Zr2Ti3N6 (P-1)
functional: DFT (r2SCAN)
ΔEf: -1.74 eV/atom

Mg₄In₄SiTe₁₂ (I4̄)
functional: r2SCAN+rVV10
ΔEf: -0.59 eV/atom